Within MS2, BiTi₂Sb [P2₁] (remark: doubtful: it includes the strain energy of another functional's geometry) is found to have an energy of mixing from TiBi and TiSb in the P213 structure of 7.253 meV/atom. Within DFT (LDA), BiTi₄Sb₃ [R3] (remark: doubtful: it includes the strain energy of another functional's geometry) is found to have an energy of mixing from TiBi and TiSb in the P213 structure of 6.561 meV/atom.